First-principles data

r2SCAN+rVV10 + harmonic transition-state theory on rescaled r2SCAN geometries and vibrations predicts that C interstitial migration in Ta4N5 [I4/m] (C kicks out N and occupies its site en route, parallel to [001], the direction of fastest transport, in 1 bar CH4 + 1 bar H2, dilute-solution approximation, ignoring compound precipitation) (remark: not checked against measurements) has a common logarithm of the permeability coefficient in atoms per metre per second at 100 °C of -66.1, a common logarithm of the permeability coefficient in atoms per metre per second at 400 °C of -24.3 and a common logarithm of the permeability coefficient in atoms per metre per second at 800 °C of -4.7. RPBE + harmonic transition-state theory on rescaled r2SCAN geometries and vibrations predicts that N migration by the interstitial mechanism in Os [P63/mmc] (in the fastest direction, along [001], under 1 bar each of NH3 and H2, as if the solution stayed dilute and no compound formed) (remark: the same calculation in r2SCAN missed its lab check on diffusivities; reaching this path from the most stable site may cost more) has a common logarithm of the permeability coefficient in atoms per metre per second at 100 °C of -45.4, a common logarithm of the permeability coefficient in atoms per metre per second at 400 °C of -14.7 and a common logarithm of the permeability coefficient in atoms per metre per second at 800 °C of -0.2. r2SCAN+rVV10 + harmonic transition-state theory on rescaled r2SCAN geometries and vibrations predicts that S interstitial migration in Ni2Si (dinickel silicide) [Pnma] (∥ [010] (fastest axis), P_H2S = P_H2 = 1 bar, dilute behavior assumed, formation of compound phases excluded) (remark: not checked against measurements; the small cell strains the interstitial, raising its energy; the small cell strains the saddle, raising its energy; an unconverged hop may be higher) has a common logarithm of the permeability coefficient in atoms per metre per second at 100 °C of -44.1, a common logarithm of the permeability coefficient in atoms per metre per second at 400 °C of -15.9 and a common logarithm of the permeability coefficient in atoms per metre per second at 800 °C of -2.7. PBEsol + harmonic transition-state theory on rescaled r2SCAN geometries and vibrations predicts that Ar interstitial migration in IrSi (iridium monosilicide) [Pnma] (Ar pushing Si off its site, highest-D direction [010], at 1 bar Ar, treated as dilute with compound formation neglected) (remark: not checked against measurements; the small cell strains the interstitial, raising its energy; the small cell strains the saddle, raising its energy; one saddle of the network is mostly a move of host atoms, with an assumed prefactor; a lower path may have been missed) has a common logarithm of the permeability coefficient in atoms per metre per second at 100 °C of -120.7, a common logarithm of the permeability coefficient in atoms per metre per second at 400 °C of -60.4 and a common logarithm of the permeability coefficient in atoms per metre per second at 800 °C of -32.4. r2SCAN+rVV10 + harmonic transition-state theory on rescaled r2SCAN geometries and vibrations predicts that F interstitial migration in Nb (columbium) [Im-3m] (HF and H2 partial pressures of 1 bar each, dilute-solution approximation, compound formation neglected) (remark: not checked against measurements) has a common logarithm of the permeability coefficient in atoms per metre per second at 100 °C of 4.6, a common logarithm of the permeability coefficient in atoms per metre per second at 400 °C of 10.4 and a common logarithm of the permeability coefficient in atoms per metre per second at 800 °C of 13.2. r2SCAN+rVV10 + harmonic transition-state theory on rescaled r2SCAN geometries and vibrations gives C interstitial migration in Ta2N (tantalum heminitride) [P-31m] (C replacing N at rest, the N atom expelled, fastest in-plane direction of (001), 1 bar CH4 + 1 bar H2, ideal dilute solution, no compound phase) (remark: not checked against measurements; the lowest interstitial has a host atom off its site, which may take a high barrier to reach; in the undisturbed crystal it would dissolve less, bind to vacancies more strongly and perhaps move faster; reaching this path from the most stable site may cost more; beyond the dilute limit, so only a formal value) a common logarithm of the permeability coefficient in atoms per metre per second at 100 °C of -22.9, a common logarithm of the permeability coefficient in atoms per metre per second at 400 °C of -0.7 and a common logarithm of the permeability coefficient in atoms per metre per second at 800 °C of 9.8. PBEsol + harmonic transition-state theory on rescaled r2SCAN geometries and vibrations predicts that N interstitial migration in NbAl3 (niobium trialuminide) [I4/mmm] (along the fastest axis, which lies in the (001) plane, N2 pressure of 1 bar, dilute-solution approximation, ignoring compound phases) (remark: not checked against measurements) has a common logarithm of the permeability coefficient in atoms per metre per second at 100 °C of -6.3, a common logarithm of the permeability coefficient in atoms per metre per second at 400 °C of 4.6 and a common logarithm of the permeability coefficient in atoms per metre per second at 800 °C of 9.8. PBEsol + harmonic transition-state theory on rescaled r2SCAN geometries and vibrations gives O interstitial migration in HfB2 (hafnium diboride) [P6/mmm] (direction of maximum diffusivity [001], in O2 at 1 bar, extrapolated from infinite dilution, compound phases not considered) (remark: not checked against measurements) a common logarithm of the permeability coefficient in atoms per metre per second at 100 °C of -20.8, a common logarithm of the permeability coefficient in atoms per metre per second at 400 °C of -3.5 and a common logarithm of the permeability coefficient in atoms per metre per second at 800 °C of 4.6. r2SCAN + harmonic transition-state theory gives C interstitial migration in V2N (divanadium nitride) [P-31m] (C kicks out N and occupies its site en route, parallel to [001], the direction of fastest transport, in 1 bar CH4 + 1 bar H2, dilute-solution approximation, ignoring compound precipitation) (remark: not checked against measurements; the lowest interstitial has a host atom off its site, which may take a high barrier to reach; in the undisturbed crystal it would dissolve less, bind to vacancies more strongly and perhaps move faster; one saddle of the network is mostly a move of host atoms, with an assumed prefactor; beyond the dilute limit, so only a formal value) a common logarithm of the permeability coefficient in atoms per metre per second at 400 °C of 1.7 and a common logarithm of the permeability coefficient in atoms per metre per second at 800 °C of 11.6.